Calculated properties

formula; space group; system; method; VBM depth below vacuum [eV]
caesium oxide (Cs2O); #166; (11-20) surface, 4.2 Å thick film; PBE; 2.09